Simulation summary

AgLuSi (No. 189)
functional: DFT-r2SCAN
interband ε2 (3 eV): 19
interband ε2 (5 eV): 7.6